According to r2SCAN meta-GGA, rhombohedral CdZn$_{3}$S$_{3}$Se [R3m] has a density of states within about 0.2 eV of the Fermi level of 0.091 states/eV per atom.
At the rev-vdW-DF2 level, monoclinic LiTaI$_{6}$ [C2/m] shows a formation energy of -0.93 eV per atom.
According to LDA (VWN), YbPdAs [P-62m] (at 6 GPa) has a density of states within about 0.2 eV of the Fermi level of 2.037 states/eV per atom.
At the BEEF-vdW level, Sc2Pd9Ga [P4/mmm] shows a density of states within about 0.4 eV of the Fermi level of 0.669 states/eV per atom.
At the GGA-PBEsol level, pyrite-type MgSe2 [Pa-3] shows a lowest optical phonon at the zone centre (negative if imaginary) of 71.12 cm⁻¹, a mean electronic relative permittivity of 7.827, a long-wavelength refractive index (mean over directions) of 2.798 and a birefringence (extraordinary less ordinary index) of 0.000.
According to r2SCAN meta-GGA, 15R-ZnS (ε_[0001] = -1.5%, uniaxial) has an electron effective mass of 0.20 electron masses. In experiments on unstrained ZnS (phase not stated), the electron mass is 0.28 m_e (at Γ).
At the HSE06 hybrid DFT level, CuAl2O4 [Fd-3m] (-0.5% uniaxial strain along [001]) shows a magnetic moment of 0.14 μB per atom.
At the HSE06 hybrid DFT level, cubic SrCa$_{3}$Po$_{4}$ [Pm$\bar{3}$m] shows a density of 5.960 g/cm³, a mean distance to the nearest neighbour of 3.313 Å, a lattice constant a of 6.625 Å and a mean distance from the Ca site to its 6 nearest neighbours of 3.313 Å.